Task: estimate the r2SCAN+rVV10 result for UHTe2 (space group R3m).
Answer: E$_{form}$ -0.69 eV per atom

Q: What does r2SCAN give for Ta$_{5}$Cr$_{4}$Al (space group P4/mmm)?
A: The E$_{form}$ is 0.03 eV per atom.

Task: estimate the r2SCAN+U result for Y$_{5}$V$_{2}$O$_{12}$ (space group C2/m).
Answer: E$_{form}$ -3.51 eV per atom

Task: estimate the r2SCAN result for SrRh6Ga12 (space group R-3m).
Answer: E$_{form}$ -0.58 eV per atom

Q: What does r2SCAN give for SrPdO2 (space group Cmme)?
A: The E$_{form}$ is -1.81 eV per atom.

Q: What does r2SCAN give for magnesium germanium nitride (space group Cm)?
A: The E$_{form}$ is -0.64 eV per atom.

Task: estimate the r2SCAN result for Sr$_{3}$In$_{4}$Ga$_{2}$ (space group C2/m).
Answer: E$_{form}$ -0.54 eV per atom

Task: estimate the r2SCAN+U result for YCrWO$_{6}$ (space group P$\bar{3}$1c).
Answer: E$_{form}$ -2.80 eV per atom

Q: What does r2SCAN+rVV10 give for monoclinic ordered K₀.₅Na₁.₅USe₃ (space group C2/m)?
A: The E$_{form}$ is -1.49 eV per atom.

Q: What does r2SCAN give for MnRh$_{2}$Ir (space group I$\bar{4}$m2)?
A: The E$_{form}$ is -0.23 eV per atom.

Q: What does r2SCAN+rVV10 give for Y$_{8}$SnSb$_{5}$ (space group I$\bar{4}$)?
A: The E$_{form}$ is -1.16 eV per atom.

Task: estimate the r2SCAN+rVV10 result for AuSnF$_{6}$ (space group P$\bar{1}$).
Answer: E$_{form}$ -2.03 eV per atom

Q: What does r2SCAN give for Cr$_{6}$RuSi (space group Pm$\bar{3}$)?
A: The E$_{form}$ is 0.04 eV per atom.

Q: What does r2SCAN+rVV10 give for Rb$_{3}$LaU$_{2}$S$_{6}$ (space group C2/m)?
A: The E$_{form}$ is -1.90 eV per atom.

Q: What does r2SCAN give for Tm$_{2}$H$_{4}$S (space group R$\bar{3}$m)?
A: The E$_{form}$ is -1.19 eV per atom.

Q: What does r2SCAN+U give for plutonium trifluoride (space group P6$_{3}$/mmc)?
A: The E$_{form}$ is -4.21 eV per atom.
As measured, PuF3 (hexagonal, P-3c1) has a formation enthalpy of -375 kcal/mol.

Q: What does r2SCAN give for Ti$_{2}$PtP$_{2}$ (space group P6$_{3}$/mmc)?
A: The E$_{form}$ is -0.99 eV per atom.

Task: estimate the r2SCAN result for Ti$_{2}$MnNi$_{2}$Al$_{5}$ (space group P4/mbm).
Answer: E$_{form}$ -0.47 eV per atom

Q: What does r2SCAN give for Fe$_{13}$Si$_{2}$ (space group C2/m)?
A: The E$_{form}$ is -0.13 eV per atom.

Q: What does r2SCAN give for YPdSi$_{3}$ (space group P2/m)?
A: The E$_{form}$ is -0.67 eV per atom.

Task: estimate the r2SCAN+rVV10 result for NaCl-type gadolinium antimonide.
Answer: E$_{form}$ -1.35 eV per atom
Measurements on it find a formation enthalpy of -262 kJ/mol (300 K).

Q: What does r2SCAN+U give for V$_{2}$O$_{3}$F (space group Amm2)?
A: The E$_{form}$ is -2.67 eV per atom.

Q: What does r2SCAN+U give for K$_{2}$Fe(SO$_{4}$)$_{2}$·2H$_{2}$O (space group P$\bar{1}$)?
A: The E$_{form}$ is -1.66 eV per atom.

Q: What does r2SCAN give for Cs2OsH7 (space group C2/c)?
A: The E$_{form}$ is -0.19 eV per atom.

Task: estimate the r2SCAN result for Ta$_{5}$Nb$_{4}$Pd (space group P4/mmm).
Answer: E$_{form}$ -0.05 eV per atom

Task: estimate the r2SCAN result for UNi2SiC (space group Cmcm).
Answer: E$_{form}$ -0.48 eV per atom

Task: estimate the r2SCAN result for K$_{3}$Na$_{2}$LiPoO$_{6}$ (space group Cc).
Answer: E$_{form}$ -1.53 eV per atom

Task: estimate the r2SCAN+rVV10 result for C$_{3}$H$_{5}$F$_{5}$N$_{2}$O$_{2}$V$_{2}$ (space group P2$_{1}$).
Answer: E$_{form}$ -1.53 eV per atom

Task: estimate the r2SCAN result for La3Pd2CuAl3 (space group P-62m).
Answer: E$_{form}$ -0.70 eV per atom

Q: What does r2SCAN give for La$_{2}$PdAl$_{3}$ (space group R$\bar{3}$m)?
A: The E$_{form}$ is -0.67 eV per atom.

Q: What does r2SCAN give for MgCuAg (space group P4/nmm)?
A: The E$_{form}$ is -0.08 eV per atom.

Task: estimate the r2SCAN result for Fe$_{2}$PdAl$_{2}$B$_{2}$ (space group Cmmm).
Answer: E$_{form}$ -0.46 eV per atom